First-principles data

1. orthorhombic TlAuUSe3 (space group Cmcm, No. 63): r2SCAN+rVV10 Au–Se nearest-neighbor distance 2.55 angstrom, U–Se nearest-neighbor distance 2.86 angstrom, Tl–Se nearest-neighbor distance 3.35 angstrom
2. monoclinic Na2PbTcF8 (space group P2/m, No. 10): r2SCAN Tc–F nearest-neighbor distance 1.94 angstrom, Na–F nearest-neighbor distance 2.29 angstrom, Pb–F nearest-neighbor distance 2.40 angstrom